DFT results

Crystal & Symmetry & Functional & Remark & Highest phonon wavenumber at q = 0 (without LO–TO splitting) [cm-1] \\
\hline
Lu2CH2 & I-4m2 & DFT-r2SCAN & doubtful; without LO-TO splitting & 1655 \\